SrLaSbTe [R3m, rhombohedral] by DFT-HSE06 => high-frequency dielectric constant ε_∞ 8.81, RI 2.97, linear birefringence 0.208, below-bandgap Fresnel reflectance 0.246, electronic polarizability volume 25.0 Å³ per formula unit
Gd3ONSe2 [C2/m, monoclinic] by r²SCAN and HSE06 => high-frequency dielectric constant ε_∞ 5.92, phonon contribution to the static permittivity 9.95, RI 2.43, linear birefringence 0.081, below-bandgap Fresnel reflectance 0.174, electronic polarizability volume 22.2 Å³ per formula unit
SrMn(SeO3)2 [P21/c] by r²SCAN+U and HSE06 => high-frequency dielectric constant ε_∞ 2.97, phonon contribution to the static permittivity 3.92, RI 1.72, linear birefringence 0.038, below-bandgap Fresnel reflectance 0.071, electronic polarizability volume 15.1 Å³ per formula unit
CaMg2(PO4)2 [P-3, trigonal] by DFT-r2SCAN => high-frequency dielectric constant ε_∞ 2.40, phonon contribution to the static permittivity 4.31, RI 1.55, linear birefringence 0.001, below-bandgap Fresnel reflectance 0.047, electronic polarizability volume 13.2 Å³ per formula unit
GaMoO3 [C2/c] by r²SCAN+U and HSE06 => high-frequency dielectric constant ε_∞ 4.12, phonon contribution to the static permittivity 4.18, RI 2.03, linear birefringence 0.120, below-bandgap Fresnel reflectance 0.116, electronic polarizability volume 7.91 Å³ per formula unit
zinc beryllium sulfide (Zn3BeS4) [P-43m, cubic] by DFT-HSE06 => high-frequency dielectric constant ε_∞ 5.10, RI 2.26, linear birefringence 0.000, below-bandgap Fresnel reflectance 0.149, electronic polarizability volume 20.1 Å³ per formula unit
K2TiS3 [C2/c] by r²SCAN and r²SCAN+rVV10 => high-frequency dielectric constant ε_∞ 4.83, phonon contribution to the static permittivity 6.68, RI 2.20, linear birefringence 0.661, below-bandgap Fresnel reflectance 0.140, electronic polarizability volume 20.8 Å³ per formula unit
Ba3In(BO3)3 [R-3] by DFT-HSE06 => high-frequency dielectric constant ε_∞ 3.12, RI 1.77, linear birefringence 0.017, below-bandgap Fresnel reflectance 0.077, electronic polarizability volume 21.9 Å³ per formula unit
AgZnAsO4 [I-4, tetragonal] by DFT-HSE06 => high-frequency dielectric constant ε_∞ 3.16, RI 1.78, linear birefringence 0.052, below-bandgap Fresnel reflectance 0.078, electronic polarizability volume 10.2 Å³ per formula unit
Si2Te3S [Cm, monoclinic] by r²SCAN and r²SCAN+rVV10 => high-frequency dielectric constant ε_∞ 6.21, phonon contribution to the static permittivity 1.30, RI 2.49, linear birefringence 0.626, below-bandgap Fresnel reflectance 0.183, electronic polarizability volume 29.9 Å³ per formula unit
Cu2BeSiSe4 [I-42m, tetragonal] by DFT-HSE06 => high-frequency dielectric constant ε_∞ 7.02, RI 2.65, linear birefringence 0.096, below-bandgap Fresnel reflectance 0.204, electronic polarizability volume 25.1 Å³ per formula unit
Al2SeO6 [Pnnm, orthorhombic] by DFT-r2SCAN => high-frequency dielectric constant ε_∞ 3.42, phonon contribution to the static permittivity 5.64, RI 1.85, linear birefringence 0.128, below-bandgap Fresnel reflectance 0.089, electronic polarizability volume 9.02 Å³ per formula unit
Ag2ScGaSe4 [I-4] by DFT-HSE06 => high-frequency dielectric constant ε_∞ 6.30, RI 2.51, linear birefringence 0.010, below-bandgap Fresnel reflectance 0.185, electronic polarizability volume 31.5 Å³ per formula unit
BaAlF5 [P212121] by DFT-HSE06 => high-frequency dielectric constant ε_∞ 2.16, RI 1.47, linear birefringence 0.014, below-bandgap Fresnel reflectance 0.036, electronic polarizability volume 6.26 Å³ per formula unit
barium phosphide (BaP2) [P2_1/c, monoclinic] by r²SCAN and r²SCAN+rVV10 => high-frequency dielectric constant ε_∞ 9.44, RI 3.07, linear birefringence 0.525, below-bandgap Fresnel reflectance 0.259, electronic polarizability volume 14.1 Å³ per formula unit, highest polar longitudinal optical phonon frequency 421 cm^-1
rubidium copper iodide (RbCu2I3) [Cmcm, orthorhombic] by r²SCAN and r²SCAN+rVV10 => high-frequency dielectric constant ε_∞ 4.14, phonon contribution to the static permittivity 3.82, RI 2.03, linear birefringence 0.024, below-bandgap Fresnel reflectance 0.116, electronic polarizability volume 24.2 Å³ per formula unit
fluorite-type strontium chloride [Fm-3m, cubic] by r²SCAN and r²SCAN+rVV10 => high-frequency dielectric constant ε_∞ 2.79, phonon contribution to the static permittivity 4.17, RI 1.67, linear birefringence 0.000, below-bandgap Fresnel reflectance 0.063, electronic polarizability volume 7.50 Å³ per formula unit; vs experimental value: electronic permittivity 2.72 (fluorite, low temperature), refractive index 1.65 (at 589 nm)
yttrium osmium bromide (Y4OsBr4) [C2/c, monoclinic] by DFT-HSE06 => high-frequency dielectric constant ε_∞ 7.07, RI 2.66, linear birefringence 0.416, below-bandgap Fresnel reflectance 0.206, electronic polarizability volume 40.7 Å³ per formula unit
ScSeS [P-1, triclinic] by DFT-r2SCAN => high-frequency dielectric constant ε_∞ 9.53, phonon contribution to the static permittivity 9.90, RI 3.09, linear birefringence 0.723, below-bandgap Fresnel reflectance 0.261, electronic polarizability volume 11.4 Å³ per formula unit
orthorhombic BVO by DFT-r2SCAN => high-frequency dielectric constant ε_∞ 5.64, RI 2.37, linear birefringence 0.081, below-bandgap Fresnel reflectance 0.166, electronic polarizability volume 11.6 Å³ per formula unit, highest polar longitudinal optical phonon frequency 901 cm^-1; vs experimental value: refractive index 2.51 (pucherite, at 671 nm, greatest principal value)
BaGd2PtO5 [P4/mbm] by DFT-HSE06 => high-frequency dielectric constant ε_∞ 4.82, RI 2.20, linear birefringence 0.071, below-bandgap Fresnel reflectance 0.140, electronic polarizability volume 17.3 Å³ per formula unit
scandium indium selenide (ScInSe3) [Cmc2_1, orthorhombic] by r²SCAN and r²SCAN+rVV10 => high-frequency dielectric constant ε_∞ 8.12, phonon contribution to the static permittivity 10.3, RI 2.85, linear birefringence 0.574, below-bandgap Fresnel reflectance 0.231, electronic polarizability volume 21.4 Å³ per formula unit
Sn2SeS3 [Cm] by r²SCAN and r²SCAN+rVV10 => high-frequency dielectric constant ε_∞ 7.27, phonon contribution to the static permittivity 6.67, RI 2.70, linear birefringence 0.465, below-bandgap Fresnel reflectance 0.211, electronic polarizability volume 23.2 Å³ per formula unit
ZnIn2TeS3 [P1, triclinic] by DFT-HSE06 => high-frequency dielectric constant ε_∞ 6.09, RI 2.47, linear birefringence 0.038, below-bandgap Fresnel reflectance 0.179, electronic polarizability volume 27.5 Å³ per formula unit